Calculated properties

PbInSe2Br (space group P21/m)
functional: r2SCAN+rVV10
nearest-neighbour In–Se distance: 2.56 Å
nearest-neighbour In–Br distance: 2.57 Å
nearest-neighbour Pb–Se distance: 2.89 Å

orthorhombic AuCu₂Sc (space group Pmmn, no. 59)
functional: DFT-r2SCAN
nearest-neighbour Cu–Au distance: 2.64 Å
nearest-neighbour Sc–Cu distance: 2.76 Å